Simulation summary

threefold oxygen vacancy next to the dopant in Sr-doped HfO2 at Δμ(O) = −4 eV by VASP (PBEsol, Makov-Payne) (remark: Fermi level 2 eV below the conduction edge) → formation energy 2.56 eV